Computed values

chalcopyrite BeSnAs₂, As_Sn defect
functional: r2SCAN with HSE06 band edges
zero phonon line (electron capture at charge +1): 0.79 eV
relaxation energy (electron capture at charge +1): 0.15 eV
mean phonon energy (electron capture at charge +1): 27 meV
lower bound on the Huang Rhys factor (electron capture at charge +1): 5.7
classical barrier to nonradiative capture (electron capture at charge +1): 0.67 eV
emission peak if radiative (electron capture at charge +1): 0.64 eV

tetragonal YRu₂P₂ (No. 139)
functional: r²SCAN
nearest neighbours (Ru–P): 2.34 Å
nearest neighbours (Y–P): 3.10 Å

MgO (Fm-3m), Ga on Mg's site next to a vacancy of O
functional: r²SCAN
lowest energy found relative to the nearest pair (charge +3, 3.64 Å apart): -0.11 eV
lowest energy found relative to the nearest pair (charge +3, 4.7 Å apart): -0.14 eV

tetragonal CdZnTe₂ (No. 115), vanadium replacing Zn
functional: r2SCAN+rVV10 with HSE06 band edges
transition level above valence band (+1/0): 0.75 eV
transition level below conduction band (+1/0): 1.07 eV

monoclinic KBiP₂S₇ (110) (No. 14), terminated by S over S
functional: r2SCAN+rVV10
tensile surface stress averaged over directions: 0.1 N/m

monoclinic HfO₂, nearest-neighbor C_O–Liᵢ pair
functional: HSE06
remark: the host may rearrange around C_O–Li_i(+7); C_O–Li_i(+7) may not be converged; the host may rearrange around C_O(+6); C_O(+6) may not be converged
binding energy (positive if they attract) (C_O(+6) + Li_i(+1) → C_O–Li_i(+7)): -0.90 eV

Mn2GeS4 (Pnma), Ge and Mn on each other's sites, charge: 0
functional: r²SCAN
energy to exchange two nearby atoms: 1.53 eV

orthorhombic RuSi₂ (001) (No. 64), terminated by 2 Si over 2 Ru and, on the other side, terminated by Ru over 2 Si
functional: r²SCAN
mean surface energy: 2.01 J/m²
mean tensile surface stress averaged over directions: 1.2 N/m

LaCr₀.₂₅Ti₀.₇₅O₃ (No. 62), chemically disordered alloy
functional: HSE06
calculated band gap: 1.99 eV

orthorhombic PuMoB₄ (100) (No. 55), terminated by B over PuMoB₂
functional: r²SCAN
work function: 3.80 eV

orthorhombic Mo₉Se₁₁ (No. 63), one molybdenum and one selenium atom with their lattice sites swapped, charge: 0
functional: r²SCAN
remark: ends as another defect, in which an exchanged atom lies far from the site that it was given
energy to exchange two nearby atoms: 3.72 eV

tetragonal MgGa₂GeN₄ (No. 121), C_N defect
functional: r2SCAN with HSE06 band edges
zero phonon line (hole capture at charge -1): 1.81 eV
relaxation energy (hole capture at charge -1): 0.55 eV
mean phonon energy (hole capture at charge -1): 61 meV
lower bound on the Huang Rhys factor (hole capture at charge -1): 9.0
classical barrier to nonradiative capture (hole capture at charge -1): 0.72 eV
emission peak if radiative (hole capture at charge -1): 1.26 eV

rhombohedral KDyS₂ (No. 166), N_S defect
functional: r2SCAN+rVV10 with HSE06 band edges
emission width at 300 K (electron capture at charge 0): 0.50 eV

monoclinic Sr₅Ga₆O₁₄ (101) (No. 14), terminated by a half layer of O over a half layer of O and O, from the bulk band edges
functional: HSE06
electron affinity: 2.01 eV

monoclinic Sr₃B₂S₆ (No. 15), v_Sr defect, site 4e at 0 0.02 0.25, in the growth that favours it most
functional: r2SCAN with HSE06 band edges
formation energy with Fermi level in mid gap: 0.15 eV

NdCuS2 (P21/c), F on S's site, site 4e at 0.09 0.73 0.5
functional: HSE06
remark: 4f levels left out
transition level above valence band (+1/0): 2.05 eV
transition level below conduction band (+1/0): 0.02 eV

orthorhombic AgAlSeS (011) (No. 24), terminated by Ag over Se, from the bulk band edges
functional: r²SCAN
electron affinity: 3.80 eV

CoPdPt2O6 (Cmmm), (021) surface, ending in 2 O over O
functional: r2SCAN+U
moment within spheres of topmost atoms (Co): 2.62 μB

triclinic BiNbO₄ (001) (No. 2), terminated by O over Bi, from the bulk band edges
functional: HSE06
electron affinity: 3.54 eV

tetragonal CuHg₂GaSe₄ (No. 82)
functional: r2SCAN+rVV10
states at Fermi level with spin-orbit coupling: 0.00 per eV per atom

norsethite BaMg(CO₃)₂ (No. 167), Mgᵢ defect
functional: r2SCAN with HSE06 band edges
remark: further charges may be stable
zero phonon line (hole capture at charge +1): 3.68 eV
relaxation energy (hole capture at charge +1): 2.99 eV

Nb₀.₅Fe₀.₅B (No. 63), chemically disordered alloy
functional: r²SCAN
volume: 10.1 Å³/atom

triclinic CuIrF₆ (111) (No. 2), terminated by a half layer of F over 2 F and CuIr
functional: r²SCAN
surface energy: 0.31 J/m2

monoclinic Ba₂InIrO₆ (001) (No. 12), terminated by a half layer of In over O, from the bulk band edges
functional: HSE06
electron affinity: 3.74 eV